Computed values

second transition state in the aqueous cleavage of the Hf-O bond of Hf(OH)3-OZr(OH)3 (a cluster model of doped or mixed HfO2) by F⁻, 3 further explicit waters, etchant at 1 mol/L, a path on which the metal first binds the new group; at this point: Hf-O breaks; B3LYP-D4/C-PCM; d(Hf–O) for the bond to the leaving group: 3.140 angstrom; magnitude of the imaginary wavenumber: 74 cm⁻¹
protonolysis reaction Hf(CH$_3$O)$_4$(g) + CH$_3$CH$_2$OH(g) → Hf(CH$_3$CH$_2$O)(CH$_3$O)$_3$(g) + CH$_3$OH(g); ωB97X-D3(BJ); Hf–O interatomic distance for the bond that reacts in the first reactant: 1.93 angstrom; Hf–O Mayer bond order in the first reactant (reacting bond): 0.98; Hirshfeld charge of Hf in the first reactant: 0.88 e; reacting H-O bond distance in reactant 2: 0.96 angstrom; MBO(H–O) for the reacting bond in the second reactant: 0.98
first transition state in the aqueous cleavage of the Hf-O bond of Hf(OH)3-OTi(OH)3 (a cluster model of doped or mixed HfO2) by H2O2 (keeping its O-O bond), 3 further explicit waters, etchant at 1 mol/L, a path on which the metal first binds the new group; at this point: Hf-O forms; B3LYP-D4/C-PCM; d(Hf–O) for the bond to the leaving group: 2.053 angstrom; magnitude of the imaginary wavenumber: 87 cm⁻¹; r(Hf–O, forming): 3.183 angstrom; angle θ between the incipient bond and the bond to the leaving group (LG): 75 degrees
saddle point for acidic hydrolysis of the Hf-O bond in Hf(OH)$_3$-OHf(OH)$_3$, a cluster model of HfO$_2$, by H$_3$O⁺ in water, 2 further explicit waters, etchant at 1 mol/L, hydrolysis; at this point: Hf-O breaks; B3LYP-D4/C-PCM; d(Hf–O) for the bond to the leaving group: 3.080 angstrom; magnitude of the imaginary wavenumber: 104 cm⁻¹
second transition state in the aqueous cleavage of the Hf-O bond of Hf(OSiH3)2(OH)-OSiH3 (a cluster model of a silicate of Hf) by HF with H3O⁺, 3 further explicit waters, etchant at 1 mol/L, its parts already together, a path on which the metal first binds the new group; at this point: H transfer; B3LYP-D4/C-PCM; d(Hf–O) for the bond to the leaving group: 2.170 angstrom; magnitude of the imaginary wavenumber: 486 cm⁻¹
the product complex of the gas-phase protolysis HfH2(CH3O)2 + H2 → HfH3(CH3O) + CH3OH, singlet; ωB97X-D3(BJ); Hf-O bond length (bond that breaks during the reaction): 2.30 angstrom; Mayer bond order for the hafnium–oxygen bond that undergoes cleavage in the reaction: 0.29; H···H separation for the bond broken by the reaction: 2.45 angstrom; Mayer bond order of the H-H bond cleaved in the reaction: 0.00; Hf–H distance (bond formed in the reaction): 1.89 angstrom; Mayer bond index of the Hf-H bond that the reaction creates: 0.93
protonolysis reaction Hf(CH$_3$O)$_4$(g) + CH$_3$SH(g) → Hf(CH$_3$O)$_3$(CH$_3$S)(g) + CH$_3$OH(g); ωB97X-D3(BJ); Hf–O interatomic distance for the bond that reacts in the first reactant: 1.93 angstrom; Hf–O Mayer bond order in the first reactant (reacting bond): 0.98; Hirshfeld charge of Hf in the first reactant: 0.88 e; reacting H-S bond distance in reactant 2: 1.34 angstrom; MBO(H–S) for the reacting bond in the second reactant: 0.98
transition state in the aqueous cleavage of the Hf-O bond of Hf(OSiH3)2(OH)-OSiH3 (a cluster model of a silicate of Hf) by water, 3 further explicit waters, in pure water, hydrolysis; at this point: Hf-O breaks; B3LYP-D4/C-PCM; d(Hf–O) for the bond to the leaving group: 3.371 angstrom; magnitude of the imaginary wavenumber: 50 cm⁻¹